First-principles data

formula & space group & case & functional & remark & result \\
\hline
lanthanum-doped Hf0.5Zr0.5O2 in the polar Pca2_1 phase, La on 6.25% of cation sites with compensating V_O on 1.56% of O sites & - & (001) thin film, in-plane biaxial strain -1%, one Hf15Zr15La2O63 quasirandom supercell, homogeneous ferroelectric switching along the Pbcm path in which O²⁻ penetrates the cation planes & LDA & not checked against measurements & switching barrier 136.8 meV per formula unit; energy of the reversed state relative to the start, with the dopants left in place 4.0 meV per formula unit; spontaneous polarization (half the charge switched along c) 65.6 μC/cm² \\
o-HfO2 & #29 & C interstitial (C_{i}), at the global minimum of its migration energy profile & r2SCAN & a rival form or path lies close; an unsure charge correction; not checked against measurements & relaxation volume (charge +4, Fermi level at the valence band top) 13.5 Å³; relaxation volume (charge +4, Fermi level at the conduction band bottom) 20.6 Å³ \\
H-covered Si(111) with one adatom bound to each topmost Si & - & etch step (*Si)GeH3 + H(g) → *Si• + GeH4(g) (H• breaking the last Ge-Si back bond, from the Ge side), cell area 1.15 nm² & rev-vdW-DF2//r2SCAN+rVV10 & not checked against measurements & adsorption energy before reaction (negative if bound) -0.06 eV; reaction energy (from the separated reactants to the separated products) -0.89 eV; reaction energy (from the separated reactants to the adsorbed products, before desorption) -1.10 eV; desorption energy of the gaseous product 0.21 eV \\
W(110) (clean surface) & - & reaction [S]* + Mo(NMe2)4 → NMe2* + [S]Mo(NMe2)3* (Mo(NMe2)4 = tetrakis(dimethylamido)molybdenum) at a full inhibitor layer of butanethiol (bound by BuSH → C4H9* + S* + ½ H2; 2.7 per nm²), 1.48 nm² supercell, gas pressure 10 Pa & transition-state theory on r2SCAN+rVV10 & not checked against measurements; from a constrained structure, not a true saddle; the product can fall back, so it assumes a further step that takes 1 s; the top may be a constrained point on the way into the layer; with estimated vibrations & log10 of the net rate per site in s⁻¹, ignoring competing reactions (150 °C) -9.5; log10 of the net rate per site in s⁻¹, ignoring competing reactions (250 °C) -11.1; log10 of the net rate per site in s⁻¹, ignoring competing reactions (350 °C) -12.2 \\